{"compound": "HfSSe", "space_group": "P1", "system": "Sb substituting for Se (site 1 of 5), 1 in 10", "method": "TM", "remark": "doubtful: it includes the strain energy of another functional's geometry", "substitution energy [eV]": 2.59}
{"compound": "molybdenum(IV) bromide (MoBr4)", "space_group": "C2/m, no. 12", "method": "HSE06", "largest local magnetic moment (spin contribution) [Bohr magnetons]": 0.870}
{"compound": "Ti5FeN6", "space_group": "C2/m", "system": "(010) surface, 4.5 Å film", "method": "HSE06", "remark": "not the ground state", "average DOS within approximately ±0.2 eV of the Fermi level [states/eV per atom]": 0.255, "spin polarization around the Fermi energy [%]": 33.13, "largest local magnetic moment (spin contribution) [Bohr magnetons]": 3.349}
{"compound": "MoNbS2Se2", "space_group": "Cm, no. 8", "method": "rev-vdW-DF2", "remark": "doubtful: it includes the strain energy of another functional's geometry", "formation enthalpy [eV per atom]": -0.94}